DFT results

tetragonal rutile stannic oxide, O vacancy (V_O), charge +2, atom: Sn with 5 O at 1.97 to 2.05 Å, 2.3 Å from the defect
functional: PBEsol ΔSCF on r2SCAN geometries
remark: such values missed their lab check, which had only other elements
Sn 3d XPS chemical shift relative to the defect-free host: 1.10 eV